{"formula": "Ag2AsCuO4", "sg": "P1, No. 1", "xc": "r2SCAN+SOC", "remark": "The undoped crystal's own electrons and holes change the coefficient by 10 μV/K or more up to 10¹⁸ per cm³ at 300 K, up to 10²⁰ at 600 K and up to 10²¹ at 900 K, and the second set's often at heavier doping and lower temperature too. Those values, of which some even have their sign reversed, hang on the gap, and on giving electrons and holes the same relaxation time. r2SCAN usually makes a gap too narrow. HSE06 gives these bands a gap of 1.07 eV", "intrinsic carrier conc. (T = 300 K) [cm⁻³]": 2.7e+17, "intrinsic carrier conc. (T = 600 K) [cm⁻³]": 1.4e+19, "intrinsic carrier conc. (T = 900 K) [cm⁻³]": 6.4e+19}
{"formula": "chalcopyrite cadmium tin phosphide", "sg": "I-42d, No. 122", "xc": "r2SCAN+SOC", "remark": "The undoped crystal's own electrons and holes change the coefficient by 10 μV/K or more up to 10¹⁸ per cm³ at 900 K, and the second set's often at heavier doping and lower temperature too. Those values hang on the gap, and on giving electrons and holes the same relaxation time. r2SCAN usually makes a gap too narrow. HSE06 gives these bands a gap of 1.24 eV", "intrinsic carrier conc. (T = 600 K) [cm⁻³]": 2.8e+15, "intrinsic carrier conc. (T = 900 K) [cm⁻³]": 9.7e+16}
{"formula": "Cd3O2S", "sg": "Cc, No. 9", "xc": "HSE06+SOC", "intrinsic carrier conc. (T = 600 K) [cm⁻³]": 4.8e+14, "intrinsic carrier conc. (T = 900 K) [cm⁻³]": 4.2e+16}
{"formula": "Be2GeP4Si", "sg": "I-4, No. 82", "xc": "r2SCAN+SOC", "intrinsic carrier conc. (T = 600 K) [cm⁻³]": 1.1e+15, "intrinsic carrier conc. (T = 900 K) [cm⁻³]": 7.8e+16}